* trigonal AuInS2 (No. 156): LDA volume per atom 23 Å³ per atom
* trigonal CdZnSe2 (No. 156): PBE volume per atom 26 Å³ per atom